rhombohedral Co2FeSnO6 in R3, #146 by r²SCAN+U → vibrational free energy (50 K) 70 meV/atom, vibrational free energy (100 K) 69 meV/atom, vibrational free energy (200 K) 63 meV/atom, vibrational free energy (298 K) 49 meV/atom, vibrational free energy (600 K) -28 meV/atom, vibrational free energy (1000 K) -186 meV/atom
benitoite-type BaTiSi3O9 by r²SCAN → vibrational free energy (50 K) 89 meV/atom, vibrational free energy (100 K) 88 meV/atom, vibrational free energy (200 K) 80 meV/atom, vibrational free energy (298 K) 66 meV/atom, vibrational free energy (600 K) -8 meV/atom, vibrational free energy (1000 K) -159 meV/atom
trigonal BiMnSbO6 in P-31c, #163 by r²SCAN+U → vibrational free energy (50 K) 69 meV/atom, vibrational free energy (100 K) 67 meV/atom, vibrational free energy (200 K) 58 meV/atom, vibrational free energy (298 K) 41 meV/atom, vibrational free energy (600 K) -44 meV/atom, vibrational free energy (1000 K) -212 meV/atom
PMCA copper zinc tin sulfide by r²SCAN → vibrational free energy (50 K) 36 meV/atom, vibrational free energy (100 K) 32 meV/atom, vibrational free energy (200 K) 14 meV/atom, vibrational free energy (298 K) -14 meV/atom, vibrational free energy (600 K) -141 meV/atom, vibrational free energy (1000 K) -370 meV/atom
monoclinic Sr2CrNbO6 in C2/m, #12 by r²SCAN+U → vibrational free energy (50 K) 62 meV/atom, vibrational free energy (100 K) 60 meV/atom, vibrational free energy (200 K) 50 meV/atom, vibrational free energy (298 K) 32 meV/atom, vibrational free energy (600 K) -59 meV/atom, vibrational free energy (1000 K) -236 meV/atom
LiMnFeF6 in P321 by r²SCAN+U → vibrational free energy (50 K) 52 meV/atom, vibrational free energy (100 K) 50 meV/atom, vibrational free energy (200 K) 39 meV/atom, vibrational free energy (298 K) 19 meV/atom, vibrational free energy (600 K) -80 meV/atom, vibrational free energy (1000 K) -269 meV/atom
tetragonal CuBO2 in I-42d, #122 by r²SCAN → vibrational free energy (50 K) 92 meV/atom, vibrational free energy (100 K) 91 meV/atom, vibrational free energy (200 K) 83 meV/atom, vibrational free energy (298 K) 69 meV/atom, vibrational free energy (600 K) -4 meV/atom, vibrational free energy (1000 K) -151 meV/atom
tetragonal SrRh2Ge2 in I4/mmm, #139 by r²SCAN → vibrational free energy (50 K) 30 meV/atom, vibrational free energy (100 K) 27 meV/atom, vibrational free energy (200 K) 8 meV/atom, vibrational free energy (298 K) -22 meV/atom, vibrational free energy (600 K) -156 meV/atom, vibrational free energy (1000 K) -394 meV/atom